## AgAuSn [F-43m], (110) surface, 11.3 Å film
DFT-r2SCAN results
work function: 4.45 eV

## TiRh$_{2}$Al$_{3}$ [P4/mmm]
r2SCAN+SOC results
formation energy: -0.91 eV per atom

## (100)-oriented SrNiGa$_{3}$ surface [I4mm], 4.3 Å film
PET-OMat-S (machine-learned potential) results
surface energy: 0.79 J/m²

## (100)-oriented U$_{2}$Co$_{2}$Sn surface [P4/mbm], 10.8 Å film
DFT-r2SCAN results
remark: doubtful
density of states within about 0.2 eV of the Fermi level: 1.222 states/eV per atom
spin polarisation near the Fermi level: 44.95 %
largest spin moment on one atom: 2.522 μB

## TiVC [I-4m2]
DFT-PBEsol results
volume: 12.0 Å³ per atom

## FeCoPtNi5 [P4/mmm], neutral Ni vacancy (next to 4 Fe and 8 Ni), 32-atom cell
DFT-PBEsol results
mean outward shift of the defect site's first shell of neighbours: -0.026 Å
largest shift of a host atom: 0.032 Å

## (001)-oriented BaHfSe$_{3}$ surface [Cmcm], 5.2 Å film
DFT-r2SCAN results
surface energy: 0.34 J/m²

## Al$_{3}$B$_{2}$N$_{4}$P [Imm2]
TM results
remark: doubtful: it includes the strain energy of another functional's geometry
formation energy: -0.82 eV per atom

## rutile vanadium(IV) oxide, germanium incorporated on the oxygen sublattice (Ge$_{O}$), 1 in 16
DFT-PBEsol results
remark: doubtful: the cell isn't fully relaxed
density of states within about 0.4 eV of the Fermi level: 0.455 states/eV per atom
spin polarisation near the Fermi level: 72.87 %
net spin moment of the cell: 12 μB
largest spin moment on one atom: 1.353 μB

## (110)-oriented MgHfNiCu surface [F-43m], 8.8 Å film
DFT-PBEsol results
surface energy: 1.68 J/m²

## Ti$_{3}$TaC$_{2}$N$_{2}$ [R-3m], neutral vacant tantalum site (Va$_{Ta}$), 32-atom cell
r2SCAN+SOC results
density of states within about 0.4 eV of the Fermi level: 0.305 states/eV per atom

## Cd$_{2}$HgSe$_{2}$Te [Cm], phosphorus incorporated on the selenium sublattice (P$_{Se}$) (next to 2 Cd and 2 Hg), 1 in 12
PET-OMat-S (machine-learned potential) results
substitution energy: 1.23 eV

## L12 CoPt$_{3}$, sodium incorporated on the platinum sublattice (Na$_{Pt}$), 1 in 24
DFT-PBEsol results
density of states within about 0.4 eV of the Fermi level: 1.283 states/eV per atom
spin polarisation near the Fermi level: -45.23 %
net spin moment of the cell: 21.55 μB
largest spin moment on one atom: 1.918 μB

## Zr2NiCu3Si4 [P-4m2], Ag substituting for Cu (site 1 of 3), 1 in 12
DFT-r2SCAN results
substitution energy: 1.43 eV

## Ge2Si3 [I41], B substituting for Si (next to 1 Ge and 3 Si), 1 in 24
PET-MAD-S 1.6 (machine-learned potential) results
substitution energy: 0.46 eV

## SrNi$_{10}$Au$_{2}$B$_{6}$ [P1], close pair
r2SCAN+SOC results
remark: doubtful: it includes the strain energy of another functional's geometry
interaction energy of the pair (negative for attraction): -0.077 eV

## Tl$_{2}$MnSnCl$_{6}$ [R-3]
DFT-r2SCAN results
remark: not the ground state
mean electron effective mass: 0.70 electron masses

## CaRu$_{2}$Ga$_{3}$ [Cmcm], cobalt incorporated on the ruthenium sublattice (Co$_{Ru}$), 1 in 8
HSE12s results
density of states within about 0.4 eV of the Fermi level: 0.406 states/eV per atom

## Rb$_{2}$HfClBr$_{5}$ [I4mm], neutral bromine-on-chlorine antisite defect (Br$_{Cl}$), 36-atom cell, from the pure elements
optB86b-vdW results
remark: doubtful: it includes the strain energy of another functional's geometry
formation energy: 0.36 eV

## TiS2, Ta substituting for Ti in a sheet, 6.25% Ta
DFT-PBEsol results
work function: 5.69 eV

## NbMoO$_{4}$ [I-4m2], neutral vacant oxygen site (Va$_{O}$) (next to 1 Mo and 2 Nb), 30-atom cell, from the pure elements
r2SCAN+rVV10 results
formation energy: 5.19 eV

## ZnReF$_{6}$ [R-3], aluminum incorporated on the zinc sublattice (Al$_{Zn}$), 1 in 4
DFT-PBEsol results
calculated widest gap near the Fermi level: 1.070 eV
calculated gap between filled and empty levels: 0.000 eV

## In$_{2}$BiSbO$_{4}$ [P2/m]
DFT-r2SCAN results
density: 7.931 g/cm³
mean distance to the nearest neighbour: 2.230 Å
mean distance from Bi to its 2 nearest neighbours: 2.359 Å
mean distance from Sb to its 2 nearest neighbours: 2.297 Å

## W$_{2}$MoCrN$_{4}$ [P-6m2]
DFT-PBEsol results
remark: without LO-TO splitting
highest zone-center phonon frequency: 614 cm⁻¹